Hf3Zr2Si4N [R3m, No. 160] was studied in PBEsol, where its density equals 8.172 g/cm³, its mean distance to the nearest neighbour equals 2.548 Å, its lattice constant a equals 3.555 Å, its lattice constant c equals 47.02 Å and its mean distance from the Si site to its 6 nearest neighbours equals 2.644 Å.
Within PBEsol, ordered In0.5Al0.5As0.5Sb0.5 [Pm, No. 6] is found to have a density of 4.950 g/cm³, a mean distance to the nearest neighbour of 2.572 Å, a lattice constant a of 7.470 Å, a lattice constant b of 4.309 Å, a lattice constant c of 7.480 Å and a β of the conventional cell of 109.4 °.